Simulation summary

VNiB (Pnma)
functional: DFT-PBE
ρ: 6.94 g/cm3
E$_{hull}$ (compound itself excluded from the hull): 47 meV per atom
cohesive energy: 6.01 eV/atom
total DOS at the Fermi energy: 0.24 per eV per atom